According to PBEsol on rescaled r2SCAN geometries, the P–vacancy complex in tantalum (#229) (remark: not checked against measurements) has a log10 of the vacancy concentration per host atom required to trap 50% of the P at 100 °C of -58.0, a log10 of the vacancy concentration per host atom required to trap 50% of the P at 400 °C of -32.6 and a log10 of the vacancy concentration per host atom required to trap 50% of the P at 800 °C of -20.8. According to r2SCAN+rVV10 on rescaled r2SCAN geometries, one P atom captured by the Ti monovacancy in titanium disilicide (#63) (remark: not checked against measurements; the lowest interstitial has a host atom off its site, which may take a high barrier to reach; in the undisturbed crystal it would dissolve less, bind to vacancies more strongly and perhaps move faster) has a log10 of the vacancy concentration per host atom required to trap 50% of the P at 100 °C of -39.1, a log10 of the vacancy concentration per host atom required to trap 50% of the P at 400 °C of -21.7 and a log10 of the vacancy concentration per host atom required to trap 50% of the P at 800 °C of -13.6.